Ru2La2GeSi (P4mm), Al on the Si site (Al(Si)), 1 out of 4 by r²SCAN+SOC → ΔE_sub 0.94 eV
3R beta-CuCNS, Se on the S site (Se(S)), 1 out of 8 by LDA (remark: doubtful: it includes the strain energy of another functional's geometry) → ΔE_sub 0.90 eV